DFT results

Crystal, Space group, Functional, Result
AgZrB₂O₆, "C2/c, monoclinic", DFT (r2SCAN), Ag 4d orbital occupancy per atom 9.5; centroid of the occupied Ag 4d PDOS (E_VBM = 0) -2.67 eV; Zr 4d orbital occupancy per atom 1.7; centroid of the occupied Zr 4d PDOS (E_VBM = 0) -4.44 eV; B 2p orbital occupancy per atom 1.0; centroid of the occupied B 2p PDOS (E_VBM = 0) -5.08 eV
ZnAu₁₂Pd₃, "P4/mmm, tetragonal", DFT (r2SCAN), Pd 4d orbital occupancy per atom 9.5; mean energy of the filled palladium 4d states measured from the Fermi level -2.06 eV; Au 5d orbital occupancy per atom 9.8; mean energy of the filled gold 5d states measured from the Fermi level -4.27 eV; Zn 3d orbital occupancy per atom 10; mean energy of the filled zinc 3d states measured from the Fermi level -7.77 eV
Zn₂BaRb₃F₉, "P3̄m1, trigonal", DFT (r2SCAN), Rb 4p orbital occupancy per atom 6.0; centroid of the occupied Rb 4p PDOS (E_VBM = 0) -8.15 eV; Ba 5p orbital occupancy per atom 5.9; centroid of the occupied Ba 5p PDOS (E_VBM = 0) -9.72 eV; Zn 3d orbital occupancy per atom 10; centroid of the occupied Zn 3d PDOS (E_VBM = 0) -3.00 eV
HfLi₂Cs₂Se₄, "C222, orthorhombic", r2SCAN+rVV10, Cs 5p orbital occupancy per atom 6.0; centroid of the occupied Cs 5p PDOS (E_VBM = 0) -8.01 eV; Hf 5d orbital occupancy per atom 2.9; Se 4p orbital occupancy per atom 4.9; centroid of the occupied Se 4p PDOS (E_VBM = 0) -1.46 eV